DFT results

1. reaction Mo((CH3)3CN)2Cl2* → Mo((CH3)3CN)Cl2* + (CH3)3CN* on Mo(110) precovered with 5.7 CH3 per nm², slab cell with a surface area of 1.75 nm²: optB88-vdW//rev-vdW-DF2 (remark: the same calculation in rev-vdW-DF2 missed its lab check on clean surfaces' barriers; the barrier may be too high, as the path starts above the reactants' lowest state) apparent activation energy relative to the gas-phase reactant -1.87 eV, ETS(covered) − ETS(clean), both relative to the gas phase 3.22 eV
2. H₂* → 2 H* on Me-amd-precovered Ru(101̄5) (2.4 Me-amd nm⁻²), 1.69 nm² cell, Me-amd: N,N'-dimethylacetamidinate: r2SCAN+rVV10//rev-vdW-DF2 (remark: the same calculation in rev-vdW-DF2 missed its lab check on clean surfaces' barriers; any barrier to entering the layer is left out) apparent activation energy relative to the gas-phase reactant -0.37 eV
3. reaction N2H4* → 2 NH2* on Ir(211) precovered with 1.6 hfac per nm², 1.82 nm² cell, hfac: hexafluoroacetylacetonate: rev-vdW-DF2 (remark: this method missed its lab check on clean surfaces' barriers; any barrier to entering the layer is left out) apparent activation energy relative to the gas-phase reactant -2.50 eV
4. reaction Rh(acac)(cod)* → Rh(CH3C(O)CHC(CH2)O)(cod)* + H* on Rh(111) precovered with 5.1 O per nm², 1.57 nm² cell, acac: acetylacetonate, cod: 1,5-cyclooctadiene: RPBE//rev-vdW-DF2 (remark: any barrier to entering the layer is left out) apparent activation energy relative to the gas-phase reactant 2.11 eV